formula, space group, system, method, remark, energy of formation [eV]
ordered Ga0.5Al1.5O3, R3, "point defect Ga_Al^× (site 2 of 3), 40-atom cell, from the pure elements", PBE+D4, doubtful: it includes the strain energy of another functional's geometry, 3.00
ordered Si0.5Ge0.5, Pm, "point defect O_i^×, 32-atom cell, Ge-rich", MACE-MPA-0 (machine-learned potential), -, -1.97
BiCs, P2_1/c, "point defect V_Bi^× (site 3 of 4), 32-atom cell, Cs-rich", PW91, doubtful: it includes the strain energy of another functional's geometry, -0.02
TaAl, R-3m, "neutral Al vacancy, 32-atom cell, Ta-rich", revPBE, doubtful: it includes the strain energy of another functional's geometry, 2.45
Ni2HfCaC2, P-4m2, "point defect V_Ca^×, 24-atom cell, from the pure elements", LDA, -, 4.38
AuCsBr3 perovskite, I4/mmm, "point defect V_Au^× (2-fold site), 30-atom cell, from the pure elements", PBE, -, 1.24
ordered Sn0.25Ge0.25Si0.5O2, C2, "point defect V_O^× (site 3 of 4), 24-atom cell, from the pure elements", PBE, doubtful: it includes the strain energy of another functional's geometry, 3.38
AuScGe, P6_3mc, "point defect Au_Sc^×, 36-atom cell, from the pure elements", rev-vdW-DF2, doubtful: it includes the strain energy of another functional's geometry, 2.99